Simulation summary

We ran r²SCAN on CsCl-type RuSi [Pm-3m] (remark: not checked against measurements) and found that its areal ballistic conductance for transport normal to the (001) plane is 0.427 ×10¹⁵ S/m², its areal ballistic conductance for transport normal to the (110) plane is 0.424 ×10¹⁵ S/m², its areal ballistic conductance for transport normal to the (111) plane is 0.429 ×10¹⁵ S/m² and its orientation-averaged ballistic conductance per unit area is 0.426 ×10¹⁵ S/m².
When the etch step *TiCl + HCl(g) → *TiCl-Cl + H (on 1 O) (HCl splitting its H-Cl bond; once the site has reacted with 1 HCl) on clean anatase TiO2(101) (1.16 nm² cell) is calculated with HSE06-D3(BJ)//r²SCAN+rVV10 (remark: not checked against measurements; a higher saddle may lie on the way; other bonds change too; the product isn't quite the equation's; the saddle covers only a later part of the step; the saddle covers only part of the step), the reverse barrier is 0.55 eV.
We ran transition-state theory on r²SCAN-D4//PBE0-D3(BJ) on the gas-phase reaction GaMe2(NEtMe) → GaHMe2 + MeN=CHMe (remark: not checked against measurements) and found that its base-10 logarithm of the high-pressure limiting rate constant (in s⁻¹) at 200 °C is -2.3, its base-10 logarithm of the high-pressure limiting rate constant (in s⁻¹) at 300 °C is 0.4 and its base-10 logarithm of the high-pressure limiting rate constant (in s⁻¹) at 400 °C is 2.3.
When the reaction Ge2H6(g) → GeH3* + GeH3* (dissociative adsorption; the two halves go to the two atoms of one dimer) at whichever two nearby dimer atoms give the lowest path (bare Ge and bare Ge) on clean Ge(001)-2×1, strained by +1.5% in its plane (2.64 nm² cell) is calculated with r²SCAN+rVV10, the Ge-Ge distance at the transition state (a bond that the reaction forms, shorter of two) is 2.80 Å, the Ge-Ge distance at the transition state (a bond that the reaction forms, longer of two) is 3.49 Å, the transition-state interatomic distance of the Ge–Ge bond broken in the reaction is 2.70 Å and the lower bound on the imaginary vibrational wavenumber of the transition state is 134 cm^-1.
When the band of the Si-N stretch of NH2 bonded to Si (mixed with the motion of the slab's own bonds; 2 modes per cell) at the reacting site before the step N-H* + SiMe2(NMe2)2 → N-SiMe2(NMe2)* + HNMe2 on (0001) face of beta-Si3N4 carrying 6.0 NH2 sites and 6.0 NH sites per nm² (1.5 nm² cell) is calculated with r²SCAN+rVV10 (remark: such values missed their lab check in r2SCAN+rVV10), the intensity-weighted mean harmonic frequency is 837 cm^-1 and the harmonic frequency with H replaced by D is 795 cm^-1.
When the etch step (*Ge)2SiF2 → the surface without it + SiF2(g) (SiF2 leaving; once the site has reacted with 1 F2; Ge in place of two of the site's Si neighbours) on Si(100)(2×1)-F, one F atop each dimer atom (1.18 nm² cell) is calculated with HSE06-D3(BJ)//r²SCAN+rVV10 with a ωB97M-V cluster correction (remark: r2SCAN+rVV10 missed its lab check on barriers; a higher saddle may lie on the way; the saddle covers only part of the step), the activation energy is 2.72 eV, the Ea,rev (from the adsorbed products) is 0.44 eV and the max_(i<j) (Ej − Ei) along the reaction path, including desorption is 2.83 eV.
When the gas-phase dissociative electron attachment e⁻ + YF3 → YF2 + F⁻ is calculated with ωB97M-V//ωB97X-D3(BJ) (remark: not checked against measurements), the thermochemical threshold at 0 K is 3.38 eV.
We ran DD-r²SCAN on a Cr dopant on an In site (Cr_In) in c-indium sesquioxide (in its lowest form at each charge) (remark: the supercell may bias an open shell's anisotropy; not checked against measurements) and found that its P_min (q = 0), lowest principal value of the elastic dipole tensor Pij (P > 0 for expansion) is -9.7 eV, its intermediate eigenvalue of the elastic dipole tensor in charge state 0 (positive for lattice expansion) is -9.7 eV and its P1 in the 0 charge state (elastic dipole principal values ordered P1 ≥ P2 ≥ P3, positive for dilatation of the crystal) is -8.5 eV.
When cubic Sn4Ir4Sr3 [I-43m] (r2SCAN structure) is calculated with r²SCAN, the areal ballistic conductance for transport normal to the (001) plane is 0.250 ×10¹⁵ S/m², the areal ballistic conductance for transport normal to the (110) plane is 0.247 ×10¹⁵ S/m² and the areal ballistic conductance for transport normal to the (111) plane is 0.241 ×10¹⁵ S/m².
We ran B2GP-PLYP-D3(BJ)//ωB97X-D3(BJ) on gaseous WH3 (name: tungsten trihydride) (remark: not checked against measurements) and found that its IP_vert is 8.58 eV, its vertical EA is 0.40 eV, its adiabatic electron affinity (AEA) is 0.80 eV and its anion VDE is 1.43 eV.
When a B dopant on an Al site (B_Al) in monoclinic Al7ScN8 [Cm] (an ordered alloy, on the 4b site with 4 N neighbours at a mean 1.89 Å) is calculated with r²SCAN, the Bader charge of the B atom in charge state 0 is 2.20 e and the Bader charge of the B atom in charge state -1 is 1.83 e.
We ran HSE06 (partly with r²SCAN force constants) + T-matrix and Boltzmann transport on boron at the zinc position in ZnO (q = +1, n_def = 1 × 10²⁰ cm⁻³, no scattering by free carriers) (remark: the same calculation in r2SCAN missed its lab check on dopants that give free carriers; the defect's scattering is probably a little low) and found that its average rate of phonon scattering by defects at 1.5 THz is 2.0 ns⁻¹, its average rate of phonon scattering by defects at 2 THz is 5.4 ns⁻¹, its average rate of phonon scattering by defects at 3 THz is 43 ns⁻¹ and its average rate of phonon scattering by defects at 4 THz is 67 ns⁻¹.